First-principles data

crystal & symmetry & case & expt. & method & remark & result \\
\hline
the gas-phase dissociative ionization e⁻ + Ru(cod)(CO) → Ru(CO) + cod⁺ + 2 e⁻ & - & cod: 1,5-cyclooctadiene & - & r2SCAN-D4//ωB97X-D3(BJ) & not checked against measurements & thermochemical threshold energy at 0 K 11.16 eV \\
HCl-covered Si(110):H (one H atop each top-layer Si atom, 4.8 adsorbed HCl per nm²) & - & cell area 1.25 nm² & - & r2SCAN+rVV10 & a rebuilt layer, which a real surface needn't reach & mean Bader charge (added H bonded to 1 Si) -0.67 e; mean H-Si bond length (added H bonded to 1 Si) 1.487 Å \\
displacement of one H$_{2}$O from aqueous [La(H$_{2}$O)$_{9}$]³⁺ by C$_{3}$H$_{2}$O$_{4}$²⁻ to form [La(C$_{3}$H$_{2}$O$_{4}$)(H$_{2}$O)$_{8}$]⁺ & - & ligand, in any protonation state: malonate & - & PBE0-D3(BJ)/SMD//B3LYP-D4 with no outer waters & the same calculation in ωB97M-V/SMD missed its lab check; the method's mean absolute error on like measurements is 8.8 log units & log10 of the binding constant at 25 °C 9.3 \\
reaction NbCp(CO)2* → Nb(CO)2* + (Cp)* on Si-terminated NbSi2(10-12) & - & - & - & harmonic transition-state theory on optB88-vdW//rev-vdW-DF2 & the same calculation in rev-vdW-DF2 missed its lab check on barriers; a much lower path may exist; DFT didn't follow the whole path & log10 of the forward rate constant in s⁻¹ (200 °C) -8.0; log10 of the forward rate constant in s⁻¹ (300 °C) -3.9; log10 of the forward rate constant in s⁻¹ (400 °C) -1.1; log10 of the backward rate constant in s⁻¹ (300 °C, per site at unit coverages) 3.0 \\
asymmetric 22.6° grain boundary (13 -11 3)/(7 13 -9) (Σ13) in bcc Mo & - & - & - & r2SCAN meta-GGA & not checked against measurements & grain boundary energy 2.13 J/m² \\
NH adsorbed on the Ru (0001) facet & - & - & - & RPBE//rev-vdW-DF2 & the same calculation in rev-vdW-DF2 missed its lab check & formation energy (against NH3(g) and H2(g)) -0.26 eV \\
the transition state of the gas-phase reaction Si(CH3)3(OCH3) + Si(NH2)4 → Si(CH3)3(NHSi(NH2)3) + CH3OH & - & singlet path; second reactant: a molecular model of an amino group; surface modeled: silicon nitride & - & ωB97X-D3(BJ) & - & H-O distance (forming bond) 1.46 Å; H-O Mayer bond order (forming bond) 0.26 \\
aqueous ligand substitution [AlF$_{4}$(H$_{2}$O)$_{2}$]⁻ + F⁻ → [AlF$_{5}$(H$_{2}$O)]²⁻ + H$_{2}$O & - & - & - & LC-ωPBE-D3(BJ)/SMD//B3LYP-D4 with no outer waters & the same calculation in ωB97M-V/SMD missed its lab check; the method's mean absolute error on like measurements is 8.8 log units & log10 of the binding constant at 25 °C 9.8 \\
Rh & No. 225 & (331) facet, miscut from (111), without reconstruction & Rh (Fm-3m): work function 4.65 eV (mean of literature values, surface cleanliness less certain) & r2SCAN+rVV10 on rescaled PBEsol geometries & not checked against measurements & work function 4.81 eV \\
gas-phase reaction AsH2I → AsH + HI & - & - & - & ωB97M(2)//ωB97M-V & not checked against measurements; the products need a change of spin & activation enthalpy at 298 K (one step) 229.0 kJ/mol \\
TiSi & No. 62 & Si vacancy & - & RPBE + transition-state theory with r2SCAN vibrations & the same calculation in r2SCAN missed its lab check on diffusion in compounds & log10 of the defect's own diffusion coefficient in cm²/s at 300 °C (along b) -8.5 \\
H in place of O at the 180° domain wall on (010) in polar orthorhombic (Pca21) HfO2 & - & with the tetragonal pattern kept and the polar layers in register, charge +1, defect at (0.25, 0.75, 0.25) of the non-polar parent's cell, 3-fold O site, one defect per 53 Å² of wall & - & r2SCAN on r2SCAN+rVV10 geometries & not checked against measurements; uncorrected for its images' field, which can attract the wall & binding energy to the wall (positive if they attract) 0.045 eV; size of its energy difference between the two domains 0.006 eV \\
aminated monoclinic HfO2(001), with 3.8 bridging NH2 and 3.8 bridging OH per nm² & - & etch step *Hf + *OH + HCl(g) → *Hf-Cl + H2O(g) (HCl turning OH into H2O), 1.06 nm² cell & - & r2SCAN+rVV10 & other bonds change too; the surface is metastable, as it has a lower form & zero-point correction to the reaction energy (from the separated reactants to the separated products) 0.03 eV \\
α-cristobalite SiO2(101) with 4.9 single silanols per nm² & - & etch step (*O)2SiF2 + HCOOH(g) → (*O)SiF2(OCHO) + *OH (HCOOH breaking the Si-O back bond; once the site has reacted with 1 HF), 1.63 nm² cell & - & HSE06-D3(BJ)//r2SCAN+rVV10 with a CCSD(T) cluster correction & not checked against measurements & adsorption energy before reaction (negative if bound) -0.64 eV; reaction energy (from the separated reactants to the product) 0.14 eV \\
gas-phase reaction Ru(CO)3(tBu-dad) → Ru(CO)3 + tBu-dad & - & tBu-dad: 1,4-di-tert-butyl-1,4-diazabutadiene & - & a collision-limit estimate on ωB97M(2)//PBE0-D3(BJ) & not checked against measurements & log10 of an upper bound on the high-pressure rate constant in s⁻¹ (200 °C) -9.9; log10 of an upper bound on the high-pressure rate constant in s⁻¹ (300 °C) -4.4; log10 of an upper bound on the high-pressure rate constant in s⁻¹ (400 °C) -0.7 \\
amorphous InGaZnO$_{4}$ & - & O atom (bonded to 2 In, 1 Ga and 1 Zn; 3.89 Å from the defect) at interstitial H (charge -1; as a hydroxyl; nearest metals Ga at 2.3 Å, In at 2.4 Å, Ga at 2.4 Å, Ga at 2.6 Å and In at 3.0 Å) & - & r2SCAN meta-GGA & such values missed their lab check; a learned potential made the glass; metals trap two of the electrons, and in HSE06 such forms are almost never as stable as charge +1; includes a lasting rearrangement of the glass & quadrupole coupling C_Q of ¹⁷O 2.69 MHz; field-gradient asymmetry η 0.40 \\